transition-state theory on optB88-vdW//r2SCAN+rVV10 gives the reaction N-H* + MoF6 → N-MoF5* + HF at a full inhibitor layer of acetic acid (bound by AcOH + NH2* → C2H3O2* + NH3; 4.3 per nm²), less one molecule per cell, on amorphous Si3N4 with 4.3 NH2 and 4.3 NH per nm² (1.16 nm² cell, gas at 10 Pa) (remark: not checked against measurements; its edge-sharing tetrahedra may be unusually reactive; one patch of a glass that a learned potential made; the slab has a lower form; with estimated vibrations) a log10(net TOF / s⁻¹) at 250 °C, without competing reactions of -4.2, a log10(net TOF / s⁻¹) at 400 °C, without competing reactions of -3.3 and a log10(net TOF / s⁻¹) at 550 °C, without competing reactions of -2.7. transition-state theory on r2SCAN+rVV10 predicts that the reaction [C2F3O2]* + HfCl4 → Cl* + [C2F3O2]HfCl3 at a full inhibitor layer of CF3COOH (bound by CF3COOH + OH* → C2O2F3* + H2O; 3.4 per nm²), less one molecule per cell, on OH-terminated amorphous SiO$_2$ (4.1 OH nm⁻²) (1.45 nm² cell, gas at 10 Pa) (remark: not checked against measurements; one patch of a glass that a learned potential made; the slab has a lower form; with estimated vibrations) has a log10(net TOF / s⁻¹) at 150 °C, without competing reactions of -5.8, a log10(net TOF / s⁻¹) at 250 °C, without competing reactions of -4.8 and a log10(net TOF / s⁻¹) at 350 °C, without competing reactions of -4.2. transition-state theory on rev-vdW-DF2//r2SCAN+rVV10 gives the reaction MoF6 → MoF6* (between the inhibitors) at a full inhibitor layer of pyridine (bound by pyridine → C5H4N* + ½ H2; 4.7 per nm²), less one molecule per cell, on bare W(110) slab (1.48 nm² cell, gas at 10 Pa) (remark: not checked against measurements; from a constrained structure, not a true saddle; other bonds change too; the adsorbed precursor is ionized, so this holds only at about one per cell; the inhibitors move aside, over an unknown barrier; the top may be a constrained point on the way into the layer; with estimated vibrations) a log10(net TOF / s⁻¹) at 250 °C, without competing reactions of 4.1, a log10(net TOF / s⁻¹) at 400 °C, without competing reactions of 3.4 and a log10(net TOF / s⁻¹) at 550 °C, without competing reactions of 1.9. transition-state theory on r2SCAN+rVV10 gives the reaction C4H9S* + H2 → BuSH + H* at a full inhibitor layer of butanethiol (bound by BuSH + OH* → C4H9S* + H2O; 4.1 per nm²) on a-WO$_3$ with 4.1 OH/nm² (W native oxide model) (1.46 nm² cell, gas at 10 Pa) (remark: this method missed its lab check on layers' densities and losses; one patch of a glass that a learned potential made; the loss may only thin the layer) a log10(net TOF / s⁻¹) at 150 °C, without competing reactions of -14.7, a log10(net TOF / s⁻¹) at 250 °C, without competing reactions of -11.4, a log10(net TOF / s⁻¹) at 350 °C, without competing reactions of -9.2 and a log10(net TOF / s⁻¹) at 450 °C, without competing reactions of -7.6. transition-state theory on r2SCAN+rVV10 predicts that the reaction Ru(EtCp)2 → C14H17Ru* + H* (by C-H scission; Ru(EtCp)2 = bis(ethylcyclopentadienyl)ruthenium) at a full inhibitor layer of pyridine (bound by pyridine → C5H4N* + ½ H2; 4.7 per nm²) on bare Cu(111) slab (1.48 nm² cell, gas at 10 Pa) (remark: not checked against measurements; assumes that the H is carried off; the inhibitors move aside, over an unknown barrier; with estimated vibrations) has a log10(net TOF / s⁻¹) at 150 °C, without competing reactions of -22.1, a log10(net TOF / s⁻¹) at 250 °C, without competing reactions of -18.0 and a log10(net TOF / s⁻¹) at 350 °C, without competing reactions of -15.2. transition-state theory on ωB97M-V//r2SCAN+rVV10 predicts that the reaction C2H2N3* + H2 → triazole + H* at a full inhibitor layer of 1,2,4-triazole (bound by triazole + OH* → C2H2N3* + H2O; 2.7 per nm²) on OH-terminated amorphous Al$_2$O$_3$ (7.2 OH nm⁻²) (1.11 nm² cell, gas at 10 Pa) (remark: r2SCAN+rVV10 missed its lab check on layers' densities and losses; one patch of a glass that a learned potential made; the slab has a lower form) has a log10(net TOF / s⁻¹) at 150 °C, without competing reactions of -30.9, a log10(net TOF / s⁻¹) at 250 °C, without competing reactions of -24.5, a log10(net TOF / s⁻¹) at 350 °C, without competing reactions of -20.1 and a log10(net TOF / s⁻¹) at 450 °C, without competing reactions of -16.9. transition-state theory on optB88-vdW//r2SCAN+rVV10 predicts that the reaction AlCl3 → AlCl2* + Cl* at a full inhibitor layer of (dimethylamino)trimethylsilane (bound by SiMe3(NMe2) → SiC5H14N* + ½ H2; 1.9 per nm²) on bare Ru(0001) (1.57 nm² cell, gas at 10 Pa) (remark: not checked against measurements; from a constrained structure, not a true saddle; the inhibitors move aside, over an unknown barrier; the top may be a constrained point on the way into the layer; with estimated vibrations) has a log10(net TOF / s⁻¹) at 150 °C, without competing reactions of -4.9, a log10(net TOF / s⁻¹) at 250 °C, without competing reactions of -1.4 and a log10(net TOF / s⁻¹) at 350 °C, without competing reactions of -0.2. transition-state theory on optB88-vdW//r2SCAN+rVV10 predicts that the reaction [O]* + Mo(NtBu)2(NMe2)2 → NMe2* + [O]Mo(NtBu)2(NMe2) (Mo(NtBu)2(NMe2)2 = bis(tert-butylimido)bis(dimethylamido)molybdenum) at a full inhibitor layer of acetic acid (bound by AcOH → C2H3O* + O* + ½ H2; 3.9 per nm²) on bare Mo(110) slab (1.54 nm² cell, gas at 10 Pa) (remark: not checked against measurements; no saddle was found; the products lie above the transition state; with estimated vibrations) has a log10(net TOF / s⁻¹) at 150 °C, without competing reactions of -28.1, a log10(net TOF / s⁻¹) at 250 °C, without competing reactions of -22.3 and a log10(net TOF / s⁻¹) at 350 °C, without competing reactions of -18.4.